We ran r²SCAN on Cd$_2$SSe (space group R$\bar{3}$m) and found that its calculated band-gap energy is 0.22 eV. We ran GGA-PBE on Al$_5$P$_2$As$_3$ (space group R3m) (-0.5% equibiaxial strain in (0001)) and found that its unit-cell parameter a is 3.968 angstrom, its unit-cell parameter c is 48.98 angstrom, its density is 3.146 g cm⁻³, its mean distance to the closest neighbouring atom is 2.417 angstrom, its shortest center-to-vertex distance in the As coordination polyhedron is 2.450 angstrom and its longest As bond length in the first coordination shell is 2.478 angstrom. When Cs$_2$LiLaBr$_6$ (CLLB) (space group Fm$\bar{3}$m) (fixed Cs$_2$LiLaCl$_6$ cell) is calculated with SCAN, the calculated direct gap E$_g$,dir is 4.625 eV. We ran r²SCAN on InAuSb2 (space group R3m) and found that its average DOS within approximately ±0.2 eV of the Fermi level is 0.624 states/eV per atom and its average Fermi velocity is 6.049 10⁵ m/s. When InGa7PAs7 (space group Cm) (+3% biaxial strain in the (001) plane) is calculated with MACE-MPA-0+D3(BJ) (machine-learned potential), the ΔE vs. the undeformed cell is 15.16 meV/atom and the average in-plane stress (σ$_{xx}$ + σ$_{yy}$)/2 (tensile > 0) is 3.334 GPa. As measured, LiNbO3 (trigonal, R3c) has a band gap of 4.0 eV. When LiNbO$_3$ (lithium niobate) (space group Pm$\bar{3}$m) is calculated with HSE06@PBE, the calculated band-gap energy is 3.56 eV. We ran PET-MAD-S 1.6 (machine-learned potential) on Nb$_5$C$_2$N$_3$ (space group R$\bar{3}$m) and found that its shear modulus (VRH average) is 97.71 GPa, its VRH-averaged elastic modulus E is 260.9 GPa, its stiffness matrix element C11 is 385.8 GPa, its stiffness matrix element C12 is 183.0 GPa, its stiffness matrix element C13 is 219.7 GPa and its stiffness matrix element C33 is 356.8 GPa. We ran HSE06@PBE on MgZnSe$_2$ (space group R3m) (ε = +3% along [0001], all other strain components zero) and found that its calculated band-gap energy is 2.47 eV. When GeBr$_4$ (germanium tetrabromide) (space group P$\bar{4}$3m) (+1.5% equibiaxial strain in (001)) is calculated with r2SCAN+D3(BJ) (remark: doubtful), the hole effective mass (harmonic mean over directions) is 2.474 mₑ. We ran GGA-PBEsol on a sheet of MoSeTe (+2.4% biaxial strain in its plane) and found that its ΔE vs. the undeformed cell is 13.70 meV/atom and its mean in-plane 2D stress (positive = tensile) is 2.741 N/m. We ran PET-OMAD-S+D3(BJ) (machine-learned potential) on Al$_3$PAsSb (space group P3m1) (ε = +2% along [11$\bar{2}$0], all other strain components zero) and found that its wavenumber of the lowest-lying optical phonon at the Brillouin zone centre (negative if imaginary) is 50.32 cm⁻¹. We ran GGA-PBE on GeSiO4 (space group Cmmm) (-1% uniaxial strain along [100]) and found that its V/N is 8.8 Å³/atom.